DFT results

formula  space group  system  functional  remark  result
TiAgZnCd  P4mm  -  HSE06 hybrid DFT  -  density of states within about 0.2 eV of the Fermi level 0.535 states/eV per atom; mean Fermi velocity 5.076 10⁵ m/s
Zr2La2O5Te2  I4/mmm, #139  under 3 GPa  r2SCAN meta-GGA  -  computed smallest direct gap 1.137 eV
GeSiO4  Cmmm  -0.8% biaxial strain in the (010) plane  rigid-ion Morse (force field)  -  energy relative to the unstrained cell 2.530 meV/atom; mean in-plane stress, positive in tension -5.802 GPa
ZnRuZr2  P4/mmm, #123  -  PBEsol+DMFT  -  largest lasting moment of a d shell in the paramagnet 0.069 μB; largest instantaneous moment of a d shell 1.481 μB; mass enhancement of the quasiparticles 1.045
SnSSe  I41md, #109  [110] axis strained uniaxially by +1%  PET-MAD-S 1.6 (machine-learned potential)  -  mean lattice thermal conductivity at 300 K 4.153 W/(m K); lattice thermal conductivity across the c axis at 300 K 4.192 W/(m K); lattice thermal conductivity along the c axis at 300 K 4.074 W/(m K); mean lattice thermal conductivity at 300 K with a single isotope of each element 4.203 W/(m K)
AuGaSn  F-43m  -  r2SCAN meta-GGA  -  density of states within about 0.2 eV of the Fermi level 0.312 states/eV per atom; mean Fermi velocity 11.22 10⁵ m/s; Drude plasma energy (mean over directions) 6.988 eV; resistivity times mean free path, ρλ (mean over directions) 12.14 10⁻¹⁶ Ω m²
AgCdScSe3  Cm  -  PET-OMat-S (machine-learned potential)  without LO-TO splitting  highest zone-center phonon 277 cm-1
Al2GaNP2  P3m1, #156  (0001) biaxial strain, ε_∥ = +1%, ε_⊥ = 0  r2SCAN meta-GGA  -  computed band gap 0.56 eV
ZrHf3N4  P4/mmm, #123  -  DFT (PBEsol)  -  lowest optical phonon at the zone centre (negative if imaginary) 106.7 cm⁻¹; resistivity from phonons at 300 K (in the basal plane) 11.24 μΩ cm; resistivity from phonons at 300 K (along c) 12.74 μΩ cm; electron-phonon coupling constant λ 0.699; electrons' mean free path at 300 K 5.989 nm
FeNbTa  Imma, #74  -  AM05  -  density of states within about 0.2 eV of the Fermi level 1.079 states/eV per atom
Cu8TiZrSc2  I4/mmm, #139  cell parameters taken from Sc2ZrTiAg8  r2SCAN meta-GGA  -  lowest optical phonon at the zone centre (negative if imaginary) 26.75 cm⁻¹
AlGa4P2N2Sb  Imm2, #44  -  r2SCAN+SOC  -  density of states within about 0.4 eV of the Fermi level 0.086 states/eV per atom
AlAgMg2S4  I-42m, #121  -  r2SCAN meta-GGA  -  hole mass (harmonic mean over directions) 1.763 m_e
FeLiBr4  I-4, #82  cell parameters taken from LiFeCl4  HSE06 hybrid DFT  doubtful: it relaxed to a cell whose proportions differ from the given one's by over 8%  magnetic moment 0.83 μB/atom
Mg2Hg4Se3S3  P1  -  optB86b-vdW  doubtful: it includes the strain energy of another functional's geometry  energy of mixing from MgHg2S3 and MgHg2Se3 in the Imm2 structure -4.514 meV/atom
AgLi3SrBa3As4  Cm, #8  -  r2SCAN meta-GGA  -  longitudinal speed of sound in a polycrystal 4.149 km/s; transverse speed of sound in a polycrystal 2.523 km/s; elastic Debye temperature 277.9 K
Pb2CsF5  I4/mmm, #139  [100] axis strained uniaxially by -1.6%  HSE06 hybrid DFT  -  computed smallest direct gap 4.820 eV
CoZr2Si2  C2/m, #12  [010] axis strained uniaxially by -0.8%  r2SCAN+rVV10  -  density of states within about 0.2 eV of the Fermi level 0.666 states/eV per atom; energy relative to the unstrained cell 0.654 meV/atom; uniaxial stress, positive in tension -1.597 GPa
Mn2SrBa2O8  R-3m, #166  ε_biax = +0.75% in the (0001) plane  MACE-MPA-0 (machine-learned potential)  -  volume 15.7 Å³/atom
CoRuNb2  P4/mmm, #123  -  r2SCAN meta-GGA  -  volume 14.9 Å³/atom
GaZn2Y3  P4/mmm, #123  -  PET-OMat-S (machine-learned potential)  -  volume 22.9 Å³/atom
Y4Cu3AgSn2  Cm  -  r2SCAN meta-GGA  -  density 6.758 g/cm³; mean distance to the nearest neighbour 2.738 Å; lattice constant a 8.695 Å; lattice constant b 7.287 Å; lattice constant c 7.248 Å; β of the conventional cell 107.4 °
KBrF2  P63/mmc, #194  -  DFT-LDA  without LO-TO splitting  highest zone-center phonon 532 cm-1
ScYRb2S4  P-3m1, #164  -  SCAN+rVV10  -  electron effective mass 0.74 m_e